RbMn₂SbTe (I4mm, tetragonal) was studied in r²SCAN+rVV10, where its formation energy per atom equals -0.65 eV/atom.
ZnHfO₃ (R3c, rhombohedral) was studied in r²SCANh, where its computed bandgap equals 5.19 eV.
Na₅GaO₄ (P4̄m2, tetragonal) was studied in r²SCAN, where its formation energy per atom equals -1.66 eV/atom.
RbKNiP₂ (Cmcm, orthorhombic) was studied in r²SCAN, where its magnetization M equals 0.00 Bohr magnetons per atom.